* surface reaction MoO2Cl_ads → MoOCl_ads + O_ads on Mo(110) with 8.0 × 10¹⁴ cm⁻² of preadsorbed O, slab cell with a surface area of 1.12 nm²: optB88-vdW//rev-vdW-DF2 (remark: the same calculation in rev-vdW-DF2 missed its lab check on clean surfaces' barriers; the barrier may be too high, as the path starts above the reactants' lowest state; the saddle has no imaginary mode on a rigid slab; the layer rearranges into a higher form than its reference, and a lower one may exist) reverse reaction barrier with respect to separately adsorbed products 0.69 eV, transition-state destabilization relative to the clean surface, both energies referenced to the gas (positive = less stable) 1.65 eV
* amorphous InGaZnO4 quenched at 270 K/ps, H atom (neighbours Zn at 1.79 Å (which has 4 O), Zn at 1.97 Å (4 O), In at 2.30 Å (5 O); nearest O at 2.30 and 2.36 Å) at interstitial H (charge 0; as H on metal; nearest metals Zn at 1.8 Å, Zn at 2.0 Å, In at 2.3 Å, Ga at 2.7 Å and Ga at 3.1 Å): r2SCAN meta-GGA (remark: a learned potential made the glass; this form is never the stable one in HSE06) local s spin magnetization inside the PAW sphere 0.190 electrons
* the reaction Cu(cod)* → Cu* + cod* on Al-terminated θ-CuAl2(001), cod: 1,5-cyclooctadiene: harmonic transition-state theory on optB88-vdW//rev-vdW-DF2 (remark: the same calculation in rev-vdW-DF2 missed its lab check on barriers; the saddle has no imaginary mode on a rigid slab; the surface itself rearranges) log10(kf/s⁻¹) at 200 °C 7.4, log10(kf/s⁻¹) at 300 °C 8.4, log10(kf/s⁻¹) at 400 °C 9.1
* isolated neutral Tc–In atom pair, lowest electronic state found, head-on collision, vs. center-of-mass energy: scalar-relativistic MP2 (remark: not checked against measurements) distance of closest approach at 1000 eV 0.701 angstrom, distance of closest approach at 3000 eV 0.502 angstrom
* amorphous Ta2O5 with 4.7 OH per nm², carrying the product of O-H* + MoF6 → O-MoF5* + HF, reaction MoF5* + H2 → MoHF4* + HF, 1.27 nm² cell: HSE06-D3(BJ)//r2SCAN+rVV10 (remark: not checked against measurements; one patch of a glass that a learned potential made; the precursor's own reaction is doubtful; the slab has a lower form) energy of the separated products relative to the separated reactants 0.88 eV
* gaseous Mo(NCMe)2, name: bis(acetonitrile)molybdenum: ωB97M-V without VV10//ωB97X-D3(BJ) magnitude of the dipole moment 0.00 D
* reaction SbOBr(g) → SbBr(g) + O(g): CCSD(T)//ωB97X-D3(BJ) (remark: not checked against measurements) dissociation energy at 0 K 4.49 eV
* non-crystalline In–Ga–Zn oxide with [In]:[Ga]:[Zn] = 1:3:6, Zn atom (neighbours O at 1.94, 1.97, 2.00 and 2.37 Å; nearest metal Ga at 2.84 Å; 2.07 Å from the defect) at an O vacancy (charge +1; the missing O was bonded to 1 Ga and 3 Zn; nearest metals Ga at 1.7 Å, Zn at 2.1 Å, Zn at 2.4 Å, Zn at 2.7 Å and Zn at 3.3 Å): LAK on r2SCAN geometries (remark: a learned potential made the glass; this form is never the stable one in HSE06) local s spin magnetization inside the PAW sphere 0.004 electrons, p-orbital spin population in the atom's PAW sphere 0.004 electrons, d-projected spin population within the atomic PAW sphere 0.013 electrons
* gas-phase dissociative ionization e⁻ + tBuSH → (CH3)2CSH + CH3⁺ + 2 e⁻, parent molecule: tert-butanethiol: ωB97M-V//ωB97X-D3(BJ) (remark: not checked against measurements) Eth (thermochemical, 0 K) 13.24 eV
* m-HfO2, N_i–H_i pair, M_tot = 0 μ_B at q = +2, M_tot = 1 μ_B at q = +1, metastable state at q = +2: DD-r2SCAN (remark: a lower electronic state was found; one charge is never the lowest (negative U); one vibration describes it poorly; from an extrapolated curve; such values missed their lab check) Huang-Rhys parameter for charge state +1, from the relaxed geometry of charge state +2 150
* Hf-substituted perovskite SrTiO3 (1 Hf on Ti sites per 4 formula units), (001)-oriented film under -2% biaxial strain, space group P4, pseudocubic setting with a ≤ b: PBEsol on r2SCAN+rVV10 geometries (remark: not checked against measurements; for one orientation of the dopants) mean Ti Born charge Z* parallel to a 6.91 e, mean Born charge of titanium in the b direction 6.91 e, avg. Ti Born effective charge (BEC, cc component) 5.89 e, mean O Born charge Z* parallel to a -3.09 e, mean Born charge of oxygen in the b direction -3.09 e, avg. O Born effective charge (BEC, cc component) -2.88 e
* amorphous In-Ga-Zn oxide (In:Ga:Zn = 3:1:2), In atom (neighbours O at 2.02, 2.04, 2.05 and 2.08 Å; nearest metal Zn at 3.01 Å; 3.99 Å from the defect) at an O vacancy (charge +1; the missing O was bonded to 1 In, 2 Ga and 1 Zn; nearest metals In at 1.8 Å, Ga at 2.1 Å, Zn at 2.1 Å, Ga at 2.2 Å and In at 3.8 Å): r2SCAN meta-GGA (remark: a learned potential made the glass; it may ionize in a larger cell; this form is never the stable one in HSE06) local s spin magnetization inside the PAW sphere 0.004 electrons, p-orbital spin population in the atom's PAW sphere 0.001 electrons, d-projected spin population within the atomic PAW sphere 0.000 electrons
* β-Si3N4(0001) with 6.0 NH2 and 6.0 NH per nm², reaction N-Ta(NMe2)4* + NH3 → N-Ta(NH2)(NMe2)3* + HNMe2 (co-reactant's ligand exchange; following N-H* + Ta(NMe2)5 → N-Ta(NMe2)4* + HNMe2; the grafted Ta is bonded to one NH of the surface), 1.50 nm² cell: ωB97M-V//r2SCAN+rVV10 (remark: not checked against measurements) binding energy before reaction (negative if bound) -0.33 eV, overall reaction energy, from separated reactants to separated products -0.14 eV, energy of reaction from isolated reactants to isolated products, at the best site identified -0.21 eV, energy of reaction from isolated reactants to adsorbed products, before any product desorbs -0.36 eV, energy required to desorb the gaseous product 0.22 eV
* MoSi2 (I4/mmm), isolated [110] nanowire with a diameter of 1.65 nm, made, 72-atom Mo24Si48 repeat unit, axial transport at 300 K: PBEsol on rescaled r2SCAN geometries (remark: not checked against measurements; the k-mesh may miscount a channel) ballistic conductance Gb 4.64 G₀, ballistic conductance per unit cross-sectional area 0.170 ×10¹⁵ S/m², per-area ballistic conductance ratio (G/A)/(G/A)_bulk 1.40, σ/σ_bulk in the constant relaxation time approximation with τ = τ_bulk 0.368
* α-Al2O3 (R-3c), Hf_Al defect, uncharged, 1 unpaired spin per defect, 1×10^20 defects per cm³, mean over directions: HSE06 (partly with r2SCAN force constants) + T-matrix and Boltzmann transport (remark: the same calculation in r2SCAN missed its lab check; leaves out scattering by the defect's spin or reorientation; may not be converged in the phonon mesh; the force constants are rough) lattice thermal conductivity suppression (1 − κL/κL,0) at 300 K 35 %, thermal resistivity increment ΔW (300 K) 14 m K/kW
* Bi-substituted 3C-SiC (F-43m, 1.56% of the C sublattice, dopant concentration 7.6×10²⁰ cm⁻³), neutral dopants in a periodic supercell, undoped r2SCAN lattice parameters, without SOC: LAK on r2SCAN geometries (remark: not checked against measurements; the mass is rough, as the band is strongly mixed) Fermi velocity relative to that of the undoped band, corrected for supercell zone folding 1.03